DFT results

When vanadium incorporated on the copper sublattice in θ-Al2Cu [I4/mcm] (12.5% V) is calculated with HSE06, the DOS within ~0.4 eV of E_F is 0.338 states/eV per atom.
When orthorhombic Co2AuSn [Pmmm] (under +1% of biaxial strain in the (100) plane ({110} on the underlying tetragonal axes)) is calculated with r2SCAN, the DOS within ~0.4 eV of E_F is 0.871 states/eV per atom, the degree of spin polarisation around E_F is -51.73 % and the maximum spin magnetic moment on a single atom is 1.450 μ_B.
We ran SG4 on a neutral niobium vacancy (VNb) (site 2 of 7) in monoclinic TaNb7As2P6 [Cm] (32-atom cell) and found that its DOS within ~0.4 eV of E_F is 0.461 states/eV per atom.
When a neutral tantalum vacancy (VTa) (next to 3 S and 3 Se) in trigonal Ta2Mo2S3Se5 [P3m1] (36-atom cell) is calculated with rVV10, the DOS within ~0.4 eV of E_F is 0.331 states/eV per atom.
We ran HSE12 on a neutral Ca interstitial in CaIn2Bi [P4/mmm] (32-atom cell) and found that its DOS within ~0.4 eV of E_F is 0.337 states/eV per atom.
When a neutral titanium vacancy (VTi) (next to 8 Al and 4 Ti) in orthorhombic Ti3Nb3Al10 [Cmmm] (32-atom cell) is calculated with PBEsol, the DOS within ~0.4 eV of E_F is 0.567 states/eV per atom.
We ran r2SCAN+D3(BJ) on S substituting for N in Hf2CN [I41/amd] (1 in 8) and found that its DOS within ~0.4 eV of E_F is 0.217 states/eV per atom.
When PtSTe [Pm] is calculated with rev-vdW-DF2, the DOS within ~0.4 eV of E_F is 0.328 states/eV per atom.
We ran SG4 on silver incorporated on the rhodium sublattice (AgRh) (next to 10 Ir and 2 Rh) in orthorhombic Ir5Rh3 [Cmmm] (1 in 12) and found that its DOS within ~0.4 eV of E_F is 1.124 states/eV per atom.
When a neutral indium vacancy (VIn) (5-fold site) in tetragonal BaMgIn3 [I4mm] (25-atom cell) is calculated with TASK, the DOS within ~0.4 eV of E_F is 0.347 states/eV per atom.
When a neutral Cd vacancy (site 3 of 3) in Rh2Cd5 [Pbam] (28-atom cell) is calculated with r2SCAN+SOC, the DOS within ~0.4 eV of E_F is 0.342 states/eV per atom.
We ran r2SCAN on Ag substituting for Ni (site 1 of 2) in CoNi3Al4 [Pmmm] (16.7% Ag) and found that its DOS within ~0.4 eV of E_F is 0.406 states/eV per atom, its degree of spin polarisation around E_F is -10.54 %, its cell spin magnetic moment is 1.618 μ_B and its maximum spin magnetic moment on a single atom is 0.943 μ_B.
When the neutral scandium self-interstitial (Sc_i) in cubic Sc3ZrO [Pm-3m] (35-atom cell) is calculated with WC, the DOS within ~0.4 eV of E_F is 1.098 states/eV per atom.
When boron incorporated on the nitrogen sublattice (BN) in rhombohedral Hf2InN [R-3m] (1 in 7) is calculated with HSE06, the DOS within ~0.4 eV of E_F is 0.296 states/eV per atom.
When a neutral C interstitial in TiVW4N6 [Pm] (24-atom cell) is calculated with LDA, the DOS within ~0.4 eV of E_F is 0.384 states/eV per atom.
When a neutral boron vacancy (VB) in hexagonal ScRh3B2 [P6/mmm] (36-atom cell) is calculated with BEEF-vdW, the DOS within ~0.4 eV of E_F is 0.446 states/eV per atom.